Formula & Symmetry & Method & Mean-field Néel temperature T_N from linear-response theory [K] \\
\hline
Sr3Fe2O5 & Cmmm & r²SCAN linear response, mean field & 497 \\